Calculated properties

| Compound | Symmetry | Case | Method | Remark | Result |
|---|---|---|---|---|---|
| Mg2HfIn | No. 123 | neutral native In interstitial, 32-atom cell, from the pure elements | DFT-PBEsol | doubtful | energy of formation 2.21 eV |
| ZrGeO4 | I41/a | W substituting for Zr, 1 in 4 | DFT-r2SCAN | doubtful: the run may have ended in a false, metastable or unconverged electronic or spin state | average distance from the impurity site to the 8 nearest atoms 2.175 Å |
| TaGa2Al | - | (100) surface slab, about 11 Å thick ({110} on the underlying tetragonal axes), with Cd for the outermost Al | DFT-HSE06 | - | computed band-gap energy 0.00 eV |
| VRu3 | P63/mmc | (10-10) surface, 4.7 Å film | HISS | - | work function 4.53 eV |